{"compound": "orthorhombic PdLa3Ge3", "space_group": "Imm2, No. 44", "method": "DFT (PBEsol)", "density of states within about 0.4 eV of the Fermi energy [states/eV per atom]": 0.774}
{"compound": "monoclinic Cu2RuO5", "space_group": "C2/m, No. 12", "system": "neutral V_O (1-fold site), relative to the pure elements, supercell of 32 atoms", "method": "DFT (r2SCAN)", "energy of formation [eV]": 2.02}
{"compound": "monoclinic FeRuP4", "space_group": "P2/m, No. 10", "system": "(110) facet, 12.2-Å-thick slab", "method": "r2SCAN+rVV10", "γ_surf [J m-2]": 1.91}
{"compound": "Mg6CrS8", "space_group": "Fm-3m", "method": "hybrid DFT (HSE06)", "density of states within about 0.4 eV of the Fermi energy [states/eV per atom]": 0.288, "spin polarisation near the Fermi level [%]": 43.55, "highest spin magnetic moment among all atomic sites [Bohr magnetons]": 3.002}
{"compound": "CaSnTeO6", "space_group": "P312", "system": "(11-20) surface, 7.9 Å film", "method": "HISS", "computed direct band gap [eV]": 3.980}
{"compound": "tetragonal La2MgSiO6", "space_group": "I4/m, No. 87", "system": "(100) facet, 5.4-Å-thick slab", "method": "DFT (PBEsol)", "ionization potential (IP) [eV]": 5.72}
{"compound": "monoclinic Cd5S3Te2", "space_group": "Cm, No. 8", "system": "neutral S_Cd (site 4 of 5), calculated in a cell of 30 atoms", "method": "HISS", "computed largest E_g near the Fermi energy [eV]": 1.872, "computed energy of the lowest unoccupied state relative to the highest occupied state [eV]": 1.872, "experimental value": "CdS0.6Te0.4 (alloy): optical gap = 1.54 eV (film, direct allowed transition, Tauc plot)"}
{"compound": "orthorhombic AlLu2LaO6", "space_group": "Pmn2_1, No. 31", "method": "r2SCAN+D3(BJ)", "conduction-band effective mass [m_0]": 0.48}
{"compound": "La2Pd4Al3Si", "space_group": "P-4m2", "method": "HSEsol", "density of states within about 0.4 eV of the Fermi energy [states/eV per atom]": 0.494}
{"compound": "tetragonal V2MgO4", "space_group": "I4_1/amd, No. 141", "system": "Ta_Mg, 1 of 4 replaced", "method": "optB88-vdW", "remark": "not the ground state", "spin polarisation near the Fermi level [%]": 70.07, "total magnetic moment per cell [Bohr magnetons]": 18.12, "highest spin magnetic moment among all atomic sites [Bohr magnetons]": 2.081}
{"compound": "Nb5WC3", "space_group": "P3m1", "system": "Mo substituting for W, 1 in 4", "method": "DFT (PBEsol)", "ΔE_sub [eV]": -0.08}
{"compound": "cubic Al16Ir7Ti6", "space_group": "Fm-3m, No. 225", "system": "Ni_Al (13-fold site), 1 of 16 replaced", "method": "DFT (PBEsol)", "ΔE_sub [eV]": 1.19}
{"compound": "Cd3Zn2S2Se3", "space_group": "Cm", "system": "As substituting for Se (next to 1 Cd and 3 Zn), 1 in 9", "method": "DFT (LDA)", "remark": "doubtful", "total magnetic moment per cell [Bohr magnetons]": 0.000, "highest spin magnetic moment among all atomic sites [Bohr magnetons]": 0.000}
{"compound": "monoclinic In2Rb2SeS3", "space_group": "Pm, No. 6", "method": "hybrid DFT (HSE06)", "average distance from S to its 3 nearest neighbors [Å]": 2.680, "average distance from Se to its 3 nearest neighbors [Å]": 2.752}
{"compound": "monoclinic RuO2", "space_group": "C2/m, No. 12", "system": "(110) facet, 9.0-Å-thick slab", "method": "DFT (r2SCAN)", "electron work function [eV]": 4.68, "experimental value": "RuO2 (tetragonal, P42/mnm): work function = 5.2 eV"}
{"compound": "trigonal In8Te3Se4S", "space_group": "P3m1, No. 156", "system": "neutral S_Te (site 2 of 3), relative to the pure elements, supercell of 48 atoms", "method": "rVV10", "energy of formation [eV]": -0.74}